We ran r2SCAN+rVV10 on the etch step (*Si)Si(OH)3 + HCl(g) → *SiH + SiCl(OH)3(g) (HCl breaking the last Si-Si back bond) on Si(111), with one H on each top Si atom (1.15 nm² cell) and found that its d(Si–H) of the new bond in the product is 1.50 Å.